m-zirconium dioxide, vanadium substituting for Zr, charge -1, spin 1, about C1 symmetry, nucleus: V with 7 O at 2.02 to 2.33 Å, part of the defect and with the most spin by DD-PBE0 on HSE06 geometries (remark: not checked against measurements) → eQV_zz/h (⁵¹V) -4.98 MHz
4H-SiC [P63mc], C on Si's site next to vanadium (V, which isn't a vacancy) on Si's site, 4H polytype, charge 0, spin 1/2, on the quasi-cubic site of Si and the quasi-cubic site of Si, about C1 symmetry, nucleus: V with 4 C at 1.96 to 1.99 Å, part of the defect and with the most spin by DD-PBE0 on HSE06 geometries (remark: not checked against measurements) → eQV_zz/h (⁵¹V) 4.61 MHz
c-silicon, Au on a lattice site next to interstitial vanadium, charge +1, spin 1/2, about C2v symmetry, nucleus: V with 9 Si at 2.43 to 2.77 Å and 1 Au at 2.75 Å, part of the defect and with the most spin by PBEsol on HSE06 geometries (remark: not checked against measurements; the ground state is unsure; may be spin-contaminated) → eQV_zz/h (⁵¹V) 3.30 MHz
β-gallium(III) oxide [C2/m], vanadium substituting for Ga, charge +1, spin 1/2, on the Ga site with 6 O at a mean 2.00 Å, about Cs symmetry, nucleus: V with 6 O at 1.87 to 2.07 Å, part of the defect and with the most spin by DD-PBE0 on HSE06 geometries (remark: not checked against measurements) → eQV_zz/h (⁵¹V) -7.60 MHz
monoclinic hafnia [P2₁/c], vanadium substituting for Hf, charge -2, spin 3/2, about C1 symmetry, nucleus: V with 6 O at 2.04 to 2.29 Å, part of the defect and with the most spin by HSE06 hybrid DFT (remark: not checked against measurements) → eQV_zz/h (⁵¹V) 0.81 MHz, ηQ 0.53